With r2SCAN+rVV10//rev-vdW-DF2, we obtain for the surface reaction Ru(OH)_ads → RuO_ads + H_ads on single-crystal Ru(10-11) (remark: the same calculation in rev-vdW-DF2 missed its lab check; a much lower path may exist) an activation energy from the adsorbed reactant of 1.31 eV. Calculations on the reaction AlCl2I* → AlCl2* + I* on Al-terminated Al3Ti(110) with rev-vdW-DF2 (remark: this method missed its lab check) yield an activation energy from the adsorbed reactant of 0.08 eV and a transition-state energy relative to the gas-phase reactant of -2.12 eV. Calculations on the reaction Mo(CH3C(CH2)(CH3)N)* → Mo* + CH3C(CH2)(CH3)N* on Mo/N-terminated β-Mo2N(001) with RPBE//rev-vdW-DF2 (remark: the barrier may be too low, as DFT didn't follow the whole path) yield an activation energy from the adsorbed reactant of 0.86 eV. Calculations on the reaction SiBr2CH3* → CH3* + SiBr2* on Si/Ti-terminated C54-TiSi2(131) (axes a < b < c) with r2SCAN+rVV10//rev-vdW-DF2 (remark: the same calculation in rev-vdW-DF2 missed its lab check; only an estimate, as no saddle converged; a reactant or product has no intact minimum) yield an activation energy from the adsorbed reactant of 1.55 eV.